First-principles data

Compound & Symmetry & Functional & Incompressibility [GPa] & measured \\
\hline
Ba$_2$LaSF$_5$ & P4/nmm, #129 & r2SCAN & 73 & - \\
CrHf$_2$N$_4$ & Fd$\bar{3}$m, #227 & r2SCAN & 225 & - \\
Lu$_2$HfS$_5$ & C2/m, #12 & r2SCAN+D4 & 37 & - \\
RbCaReO5 & Cmcm & r2SCAN & 24 & - \\
Mg$_2$ZnS$_3$ & Cmc2$_1$, #36 & r2SCAN & 65 & - \\
Pr$_2$SeS$_2$ & Pnma, #62 & r2SCAN+rVV10 & 78 & - \\
Ti2TcBe & P4/mmm & r2SCAN & 155 & - \\
BiAlSn6O16 & C2/m & r2SCAN & 198 & - \\
LiCd2AlTe4 & Pmn21 & r2SCAN+rVV10 & 35 & - \\
Sc$_7$PtSb$_3$Te$_3$ & R3, #146 & r2SCAN & 66 & - \\
BiTe & Pm & r2SCAN+rVV10 & 37 & - \\
Ta3Mo2Bi2 & I4/mmm & r2SCAN & 76 & - \\
TmCuZn$_2$O$_4$ & P$\bar{3}$m1, #164 & r2SCAN & 140 & - \\
CaPd$_2$Ga$_2$ & I4/mmm, #139 & r2SCAN & 88 & - \\
Li$_3$InSe$_2$Cl$_2$ & P$\bar{4}$m2, #115 & r2SCAN+rVV10 & 31 & - \\
Ca$_2$Ni$_{17}$ & R$\bar{3}$m, #166 & r2SCAN & 153 & - \\
CuHgBeAlTe$_4$ & I$\bar{4}$, #82 & r2SCAN & 52 & - \\
Ba$_3$Ge$_4$Se & I4/mcm, #140 & r2SCAN+rVV10 & 38 & - \\
Ca$_{15}$Ge$_8$SiO$_{32}$ & P1, #1 & r2SCAN & 87 & - \\
Fe$_{10}$BeZn & P4/mmm, #123 & r2SCAN & 162 & - \\
TiCoSb & P$\bar{6}$2m, #189 & r2SCAN & 141 & - \\
W$_3$Ge & I4/mmm, #139 & r2SCAN+rVV10 & 235 & - \\
Fe$_3$Co$_3$B$_2$Sb & P4$_2$/mcm, #132 & PBEsol & 152 & - \\
MgCdB & P$\bar{3}$m1, #164 & r2SCAN & 82 & - \\
MnIr2 & I4/mmm & r2SCAN & 228 & - \\
BaLaScOsSiO3 & Pbcm & r2SCAN & 84 & - \\
Lu$_3$YO$_6$ & R3, #146 & r2SCAN & 160 & - \\
Ba$_{12}$SrO$_6$(O$_2$)$_7$ & I4mm, #107 & r2SCAN & 75 & - \\
Tm8Ni3Pt21 & Fm-3m & r2SCAN & 186 & - \\
MnNi$_2$InN & P$\bar{3}$m1, #164 & r2SCAN & 164 & - \\
Hf$_3$N$_4$ & Pnma, #62 & r2SCAN & 207 & Hf3N4 (cubic Th3P4 type, I-43d): bulk modulus = 250 GPa (approximate, preliminary, pressure derivative fixed at 4) \\
LiCuZnGeS$_4$ & I$\bar{4}$, #82 & r2SCAN & 63 & - \\